First-principles data

crystal	symmetry	system	functional	remark	result
Cu2GeTeS2	Cc	-	r²SCAN+rVV10	-	volume 20.6 Å³ per atom
SrBiO3	P21/c	-	DD-r²SCANH with spin-orbit coupling	-	excess of the least direct gap over the band gap by DD-r2SCANH 0.86 eV
BaZnOTe	P63mc	-	r2SCAN meta-GGA	-	computed band gap 2.52 eV
zinc-blende gallium mononitride	-	(110) surface	RPBE	on (110), O next to Ga, H to N	energy of H2O's fragments side by side in RPBE -1.64 eV
CaAl2Se4	Fddd	(112) surface	r2SCAN meta-GGA	-	surface energy 0.45 J/m²
chromium germanium carbide MAX phase	-	(10-10) surface	r2SCAN meta-GGA	-	surface energy 1.60 J/m²
CaPb2O3	Pnma	(101) surface	r2SCAN meta-GGA	-	surface energy 0.36 J/m²
LiNbO3-type magnesium metastannate	-	-	HSE06 hybrid DFT	or more	least vertical distance from the electrons' band to the next, near its edge, in HSE06 3 eV